With r2SCAN+U and HSE06, we obtain for VAs2O7 (P21) an electronic permittivity of 3.59, an ionic permittivity of 9.13, a refractive index of 1.89, a birefringence of 0.138, a reflectance below the gap of 0.095 and an electronic polarisability of 15.2 Å³ per formula unit.
Calculations on CuCNH2S2 (P212121) with r2SCAN yield an electronic permittivity of 5.32, an ionic permittivity of 1.36, a refractive index of 2.31, a birefringence of 0.503, a reflectance below the gap of 0.156 and an electronic polarisability of 13.2 Å³ per formula unit.
With r2SCAN+rVV10 and HSE06, we obtain for BaMn2Sb2 (I4/mmm) an electronic permittivity of 11.5, an ionic permittivity of 9.05, a refractive index of 3.40, a birefringence of 0.110, a reflectance below the gap of 0.297 and an electronic polarisability of 25.6 Å³ per formula unit.
With HSE06, we obtain for Cu2MnSnSe2S2 (C2) an electronic permittivity of 7.52, a refractive index of 2.74, a birefringence of 0.115, a reflectance below the gap of 0.217 and an electronic polarisability of 28.7 Å³ per formula unit.
With HSE06, we obtain for LaAuO3 (Pbcm) an electronic permittivity of 4.80, a refractive index of 2.19, a birefringence of 0.408, a reflectance below the gap of 0.139 and an electronic polarisability of 10.1 Å³ per formula unit.
When NdBO3 (Pnma) is measured, the refractive index is 1.903 (at 589 nm, greatest principal value). With r2SCAN, we obtain for orthorhombic NdBO3 an electronic permittivity of 3.56, an ionic permittivity of 9.96, a refractive index of 1.89, a birefringence of 0.095, a reflectance below the gap of 0.094 and an electronic polarisability of 6.45 Å³ per formula unit.
Calculations on Zn2SnGeN4 (I-4) with r2SCAN yield an electronic permittivity of 6.43, an ionic permittivity of 4.87, a refractive index of 2.54, a birefringence of 0.019, a reflectance below the gap of 0.189 and an electronic polarisability of 15.2 Å³ per formula unit.
Calculations on CrSiSe3 (R-3) with r2SCAN+rVV10 and PBEsol+U yield an electronic permittivity of 10.4, an ionic permittivity of 1.48, a refractive index of 3.23, a birefringence of 0.895, a reflectance below the gap of 0.278 and an electronic polarisability of 19.9 Å³ per formula unit.